DFT results

| Compound | Symmetry | Method | Bulk modulus [GPa] |
|---|---|---|---|
| Rb3InO3 | P21/c | DFT (r2SCAN) | 36 |
| Y3ZrO | Pm-3m | r2SCAN+rVV10 | 73 |